Q: What does hybrid DFT (HSE06) give for K2 Pt1 Se2 [Immm, #71]?
A: The calculated least direct gap is 2.63 eV.

Task: estimate the hybrid DFT (HSE06) result for Br1 F1 Ge1 [Pna2₁, #33].
Answer: calculated least direct gap 4.41 eV